Computed values

Task: estimate the PET-OMat-S (machine-learned potential) result for Na2Li2IrO4 (C2/m).
Answer: wavenumber of the lowest-lying optical phonon at the Brillouin zone centre (negative if imaginary) 152.4 cm^-1

Task: estimate the DFT-HSE06 result for B1 thallium(I) chloride (+2% isotropic strain within the (110) plane).
Answer: wavenumber of the lowest-lying optical phonon at the Brillouin zone centre (negative if imaginary) 46.86 cm^-1